1. Ba₂SiP₄ in Pnma, #62: r²SCAN+rVV10 shifted to the HSE06 gap refractive index na at 589 nm 3.32, refractive index for 589 nm light polarised parallel to the b-axis 3.99, refractive index for 589 nm light polarised parallel to the c-axis 3.38
2. TiCl₄·5H₂O in C2/c, #15: r²SCAN+rVV10 shifted to the HSE06 gap refractive index for 589 nm light polarised parallel to the b-axis 1.77, n(589 nm) at 51° from c 1.80, 589 nm refractive index along an indicatrix axis inclined at 35° to a 1.88
3. NaLuPo₂ in R-3m, #166: r²SCAN shifted to the HSE06 gap + spin-orbit coupling ordinary refractive index at 589 nm 4.22, refractive index for 589 nm light polarised parallel to the c-axis 3.51
4. YAsOSe2 in P4/nmm: r²SCAN+rVV10 shifted to the HSE06 gap ordinary refractive index at 589 nm 1.52, refractive index for 589 nm light polarised parallel to the c-axis 2.93
5. KH3Cl4 in R-3c: r²SCAN shifted to the HSE06 gap ordinary refractive index at 589 nm 1.65, refractive index for 589 nm light polarised parallel to the c-axis 1.52
6. AgMoO₂(AsO₄) in P2₁2₁2₁, #19: r²SCAN shifted to the HSE06 gap refractive index na at 589 nm 2.08, refractive index for 589 nm light polarised parallel to the b-axis 2.10, refractive index for 589 nm light polarised parallel to the c-axis 2.30
7. LaYGeCl₂ in P3m1, #156: r²SCAN+rVV10 shifted to the HSE06 gap ordinary refractive index at 589 nm 1.99, refractive index for 589 nm light polarised parallel to the c-axis 3.27
8. SrSn₄Se₆ in P1, #1: r²SCAN+rVV10 shifted to the HSE06 gap refractive index at 589 nm in a direction 19° from the b axis 3.58, 589 nm refractive index along an indicatrix axis inclined at 7° to a 3.82, n(589 nm) nearly ⊥ ab 4.58